Calculated properties

[ωB97M-V/SMD//B3LYP-D4] fourth transition state in the aqueous oxidation of the Ge-Si bond of Ge(SiH3)(OH)2-SiH3 (a cluster model of SiGe) by H2O2 with F⁻, 3 further explicit waters, etchant at 1 mol/L, its parts already together, multistep oxidation; at this point: Ge-O forms, O-O breaks and 2 H transfers: Ge(central)–Si(leaving) Wiberg index = 0.24, IAO atomic charge at the Ge centre = 0.57 e, IAO charge on the leaving Si = 0.89 e, Ge-O WBO (bond being formed) = 0.19
[vdW-DF2] EtOH adsorbed on bare Ti(0001), coverage 0.84 per nm², intact (remark: the same calculation in r2SCAN+rVV10 missed its lab check; at best metastable, as a reacted form is lower in r2SCAN+rVV10): adsorption energy (negative if bound) = -0.92 eV
[transition-state theory on rev-vdW-DF2//r²SCAN+rVV10] Cu(111) (clean surface), reaction [C11H19O2]* + Ru(tmm)(CO)3 → [C11H19O2]Ru(tmm)(CO)2* + CO (Ru(tmm)(CO)3 = tricarbonyl(trimethylenemethane)ruthenium) at a full inhibitor layer of 2,2,6,6-tetramethyl-3,5-heptanedione (enol) (bound by Hthd → C11H19O2* + ½ H2; 1.3 per nm²), in-plane cell area 1.48 nm², pressure of the gas 10 Pa (remark: not checked against measurements; from a constrained structure, not a true saddle; with estimated vibrations): log10(r_net / s⁻¹) per site at 150 °C, competing reactions neglected = -20.9, log10(r_net / s⁻¹) per site at 250 °C, competing reactions neglected = -17.0, log10(r_net / s⁻¹) per site at 350 °C, competing reactions neglected = -14.2
[transition-state theory on rev-vdW-DF2//r²SCAN+rVV10] a-Si3N4 with 4.3 NH2/nm² and 4.3 NH/nm², reaction N-H* + Hf(OtBu)4 → N-Hf(OtBu)3* + tBuOH (Hf(OtBu)4 = tetrakis(tert-butoxo)hafnium) at a full inhibitor layer of butanal (bound by butanal → C4H8O*; 0.9 per nm²), in-plane cell area 1.16 nm², pressure of the gas 10 Pa (remark: not checked against measurements; an unconfirmed saddle; crowded by its periodic images; its edge-sharing tetrahedra may be unusually reactive; one patch of a glass that a learned potential made; the separated products may be too high; the slab has a lower form; with estimated vibrations): log10(r_net / s⁻¹) per site at 150 °C, competing reactions neglected = -1.9, log10(r_net / s⁻¹) per site at 250 °C, competing reactions neglected = -2.9, log10(r_net / s⁻¹) per site at 350 °C, competing reactions neglected = -3.5
[r²SCAN] amorphous InGaZnO4 generated with a cooling rate of 3 K/ps, O atom (bonded to 1 Ga and 3 Zn; 2.75 Å from the defect) at interstitial H (charge -1; as H on metal; nearest metals Zn at 1.8 Å, In at 2.0 Å, Zn at 2.1 Å, Ga at 3.1 Å and Ga at 3.4 Å) (remark: such values missed their lab check; a learned potential made the glass; usually not the lowest form at this charge; includes a lasting rearrangement of the glass): C_Q(¹⁷O) = 2.71 MHz, η (EFG) = 0.55
[HSE06-D3(BJ)//r²SCAN+rVV10] α-cristobalite SiO2(101) with 4.9 NH2 per nm², reaction N-H* + AlMe2(OiPr) → N-AlMe(OiPr)* + CH4 (first ligand exchange), 1.63 nm² cell (remark: not checked against measurements; the surface is metastable, as it has a lower form): adsorption energy prior to reaction, negative for binding = -1.70 eV, E_rxn (separated products vs. separated reactants) = -2.28 eV, reaction energy at the most stable site found, from separated reactants to separated products = -2.38 eV, energy of reaction from isolated reactants to adsorbed products, before any product desorbs = -2.45 eV, desorption energy of the gas-phase product = 0.17 eV
[PW6B95-D3(BJ)//ωB97X-D3(BJ)] pre-reaction complex of the gas-phase insertion ZnCl2 + SiCl2 → Zn(SiCl3)Cl, in the singlet electronic state (remark: not checked against measurements): ΔH_298 with respect to the isolated reactants = -85.9 kJ/mol
[RPBE//rev-vdW-DF2] reaction Al(N(CH3)2)(Cp)* → Al(Cp)* + N(CH3)2* on Al-terminated γ-TiAl(110) (remark: this method puts whole depositions too far uphill): reaction energy E_rxn, non-interacting separate adsorbates = 0.09 eV
[RPBE//rev-vdW-DF2] reaction CHCHCCH2O* + O* → CCHCCH2O* + OH* on the Ru(10-11) surface (remark: not checked against measurements): reaction energy E_rxn, non-interacting separate adsorbates = 0.54 eV
[HSE06 on r²SCAN geometries] In-Ga-Zn oxide (amorphous, 1:1:4 metal atomic ratio), O atom (neighbours Ga at 1.82 Å (which has 3 O), Ga at 1.89 Å (4 O), Zn at 2.03 Å (5 O); 2.74 Å from the defect) at an O vacancy (charge +1; the missing O was bonded to 1 In, 1 Ga and 1 Zn; nearest metals Ga at 1.7 Å, In at 2.1 Å, Zn at 2.4 Å, In at 3.5 Å and In at 3.5 Å) (remark: not checked against measurements; a learned potential made the glass; it may ionize in a larger cell; this form is never the stable one in HSE06): A_iso(¹⁷O) = -98.0 MHz, smallest-magnitude principal value of the ¹⁷O hyperfine tensor = -87.0 MHz, intermediate-magnitude principal value of the ¹⁷O hyperfine tensor = -88.0 MHz, ¹⁷O hyperfine tensor eigenvalue of greatest magnitude = -120 MHz
[PBEsol] CsCl-type ruthenium aluminide, Re_Al (remark: not checked against measurements): trace of the relaxation volume tensor = 2.1 Å^3, slope of the defect formation energy versus biaxial strain in the (001) plane (tensile positive) = -31 meV/%, ∂E_form/∂ε for [100] uniaxial loading with free lateral relaxation, tensile strain positive = -10 meV/%
[LDA] polar orthorhombic (Pca21) ZrO2 with Ba on 3.12% of the cation sites and compensating vacancies on 1.56% of the O sites, (111) layer under equibiaxial strain of 0%, one Zr31BaO63 special quasi-random cell, domain-wall-free switching with interchange of spacer and polar sublayers (remark: not checked against measurements): ferroelectric switching barrier = 51.3 meV per formula unit, relative energy of the reversed state (initial state = 0, dopants not redistributed) = 31.0 meV per formula unit, c-axis spontaneous polarization, half the polarization change on switching = 51.8 μC/cm2
[ωB97M-V//ωB97X-D3(BJ)] reaction CHFClBr(g) + e⁻ → CHClBr⁺(g) + F⁻(g) + e⁻ (remark: not checked against measurements): minimum energy thermochemically required for the reaction at 0 K = 9.43 eV
[ωB97M(2)//PBE0-D3(BJ)] gas-phase reaction Zn(OiPr)2 + NH3 → Zn(NH2)(OiPr) + iPrOH (remark: not checked against measurements; the saddle lies below the separated products; the reactants first form a complex; the barrier from the reactants' complex may be much higher): ΔH‡ (298 K), one step, relative to separated reactants = -0.3 kJ/mol
[r²SCAN+rVV10//rev-vdW-DF2] Hf(C5H5)3 in the solid state, 2 formula units per primitive cell of the P63/m molecular crystal (remark: the same calculation in rev-vdW-DF2 missed its lab check on differences between like compounds): magnitude of the static lattice energy (vibrations neglected) = 131.9 kJ/mol, latent heat of sublimation at 298 K, estimated by subtracting 2RT from the static energy = 127.0 kJ/mol
[r²SCAN] Ni2Al3 (P-3m1), Ti on Al's site, the 1a Al site: ΔV_rel, 180-site supercell = 3.2 Å^3, distance from the point-defect atom to the closest nickel atom = 2.43 Å, Bader net charge of the titanium atom forming the defect = 1.40 e
[HSE06 on r²SCAN geometries] amorphous Ga-Zn oxide (Ga:Zn = 1:1), Zn atom (neighbours O at 1.92, 1.95, 2.01 and 2.07 Å; nearest metal Zn at 2.73 Å; 4.29 Å from the defect) at interstitial H (charge 0; as H on metal; nearest metals Zn at 1.7 Å, Zn at 1.8 Å, Ga at 3.2 Å, Ga at 3.3 Å and Ga at 3.3 Å) (remark: a learned potential made the glass; the structure isn't a minimum in HSE06; the isotropic part lacks core polarization; this form is never the stable one in HSE06): isotropic part of the ⁶⁷Zn hyperfine interaction = -6.0 MHz, smallest-magnitude principal value of the ⁶⁷Zn hyperfine tensor = -5.4 MHz, intermediate-magnitude principal component of the zinc-67 hyperfine interaction = -6.0 MHz, principal ⁶⁷Zn HFCC (largest in magnitude) = -6.7 MHz
[HSE06 on r²SCAN geometries] In-Ga-Zn oxide (amorphous, 2:1:2 metal atomic ratio), O atom (bonded to 3 In at 2.09 to 2.24 Å), melt-quench model no. 3, without defects (remark: such values missed their lab check; a learned potential made the glass; the sign means little, as η is near 1): C_Q(¹⁷O) = 4.20 MHz
[ωB97M(2)//PBE0-D3(BJ)] gas-phase reaction Al(N(CH3)2)2(Me-amd) → Al(N(CH3)2)(Me-amd) + N(CH3)2, Me-amd: N,N'-dimethylacetamidinate (remark: not checked against measurements): heat of reaction, ΔH, at 298 K = 397.0 kJ/mol
[r²SCAN] Ru atom inserted into amorphous Ni60Nb40, initially placed in the largest voids and relaxed, averaged over sites (remark: this method missed its lab check; a learned potential made the glass; single hops understate the barrier to diffusion): migration barrier of the lowest-energy single hop, relative to its starting site = 1.41 eV
[ωB97M-V//ωB97X-D3(BJ)] gas-phase dissociative electron attachment e⁻ + Ga(MeCp) → Ga⁻ + MeCp (remark: not checked against measurements; an atom's spin-orbit lowering may be too small): minimum energy thermochemically required for the reaction at 0 K = 3.32 eV
[DD-PBE0 on HSE06 geometries] Si (silicon), Fe_i–H_i complex, charge 0, spin 3/2, about Cs symmetry, nucleus: Si with 4 Si at 2.36 to 2.39 Å and 1 Fe at 2.88 Å, 2.88 Å from the atom with the most spin, mean of 2 alike (remark: the isotropic part lacks core polarization): A_iso(²⁹Si) = -9.38 MHz, anisotropic ²⁹Si hyperfine constant b (A∥ = a + 2b) = -0.55 MHz
[PBE0-D3(BJ)//ωB97X-D3(BJ)] gaseous TiCp2, name: bis(cyclopentadienyl)titanium (remark: not checked against measurements): first vertical ionization energy = 5.88 eV, adiabatic IE = 5.75 eV
[r²SCAN] chlorine substituting for oxygen in amorphous indium gallium oxide with In:Ga = 2:1, for EF at the conduction band minimum and ½Cl2 and ½O2 reservoirs, at the oxygen site formerly bound to gallium at 1.87 and 1.89 Å and indium at 2.41 and 2.47 Å (remark: a learned potential made the glass; not checked against measurements; one site in one model): defect formation energy, q = +1 = 2.00 eV